First-principles data

## Ge4TeSe3 (Pmn21)
r2SCAN+rVV10 shifted to the HSE06 gap results
refractive index at long wavelengths: 5.32
electronic permittivity: 28.3
refractive index at 589 nm: 5.05
birefringence at long wavelengths: 0.995
birefringence at 589 nm: 1.102
onset of direct absorption at 1 per μm: 0.99 eV

## LiLaSbH (P4/nmm)
r2SCAN shifted to the HSE06 gap with spin–orbit coupling results
refractive index at long wavelengths: 3.72
electronic permittivity: 13.9
refractive index at 589 nm: 4.07
birefringence at long wavelengths: 0.143
birefringence at 589 nm: 0.627
onset of direct absorption at 1 per μm: 1.00 eV